DFT results

r2SCAN+rVV10 run on tetragonal (P42/nmc) HfO2 doped with Sc on 6.25% of the cation sites, with compensating vacancies on 1.56% and uncompensated vacancies on 3.12% of the O sites, σ = 0, single SQS configuration, Hf30Sc2O61 (remark: not checked against measurements; the tetragonal cell is distorted, and is tetragonal only on average) finished: shortest pseudocubic lattice parameter = 5.042 angstrom, second-longest pseudocubic lattice parameter = 5.077 angstrom, maximum pseudocubic lattice parameter = 5.137 angstrom